Computed values

[transition-state theory on rev-vdW-DF2//r²SCAN+rVV10] (101) face of α-cristobalite (SiO2) bearing 4.9 NH2 per square nanometre, reaction N-H* + SiCl4 → N-SiCl3* + HCl (first ligand exchange), computational cell spanning 1.63 nm^2 (remark: r2SCAN+rVV10 missed its lab check on barriers; the surface is metastable, as it has a lower form): lg(r/s⁻¹) per vacant site for reaction from the gas phase at 100 °C and 1 Torr = 1.5, lg(r/s⁻¹) per vacant site for reaction from the gas phase at 200 °C and 1 Torr = 1.3, lg(r/s⁻¹) per vacant site for reaction from the gas phase at 300 °C and 1 Torr = 1.2, lg(r/s⁻¹) per vacant site for reaction from the gas phase at 400 °C and 1 Torr = 1.2, log_10 k(100 °C) for barrier crossing by the adsorbed reactant (k in s⁻¹) = 9.5, log_10 k(200 °C) for barrier crossing by the adsorbed reactant (k in s⁻¹) = 10.2
[DD-r²SCAN] β-Si3N4 (P63/m), B on Si's site next to C on N's site, in its lowest form at each charge (remark: not checked against measurements): relaxation volume of the defect with charge +1, electron chemical potential at the VBM = -2.3 Å³, relaxation volume ΔV_rel of the +1 charge state, Fermi energy at the conduction band edge = 0.0 Å³
[r²SCAN molecular dynamics] clean (100)-oriented tungsten surface, one impact of a neutral 25 eV He atom, normally incident, aimed 0.70 Å from a top-layer W atom and 1.57 Å from one 1.5 Å deep, substrate temperature 0 K, depths relative to the highest substrate atom, negative above it (remark: one trajectory, not a mean): increase in potential energy at t = 0.4 fs = 0.03 eV, increase in potential energy at t = 2.2 fs = 0.10 eV, increase in potential energy at t = 4.1 fs = 0.26 eV, increase in potential energy at t = 6 fs = 1.29 eV, increase in potential energy at t = 8.1 fs = 12.71 eV, increase in potential energy at t = 8.6 fs = 15.08 eV
[transition-state theory on r²SCAN+rVV10] hydroxylated monoclinic HfO2(-111), with 2.3 terminal OH and 2.3 bridging OH per nm², reaction OH* + EtSH → SEt* + H2O (surface group's replacement), 1.31 nm² cell (remark: not checked against measurements; the barrier may be largely the molecule's release from another site; the products lie above the transition state): base-10 logarithm of the rate constant (s⁻¹) at 100 °C, with the adsorbed state as the initial state = 9.6, base-10 logarithm of the rate constant (s⁻¹) at 200 °C, with the adsorbed state as the initial state = 10.3, base-10 logarithm of the rate constant (s⁻¹) at 300 °C, with the adsorbed state as the initial state = 10.8, base-10 logarithm of the rate constant (s⁻¹) at 400 °C, with the adsorbed state as the initial state = 11.2